First-principles data

Q: What does DFT-r2SCAN give for neutral Pd<sub>Ir</sub> in Ti<sub>3</sub>Ir<sub>2</sub>Pd (P4/mmm) (24-site supercell)?
A: The mean radial shift ⟨Δr⟩ of the defect's first neighbours (negative if inward) is 0.014 Å and the maximum change in position of a host atom is 0.141 Å.

Task: estimate the PET-OMat-S (machine-learned potential) result for Ir<sub>3</sub>Rh<sub>15</sub>Al<sub>16</sub>Ga<sub>2</sub> (P1) (middle dopant pair).
Answer: defect pairing energy (negative when pairing is favourable) -0.035 eV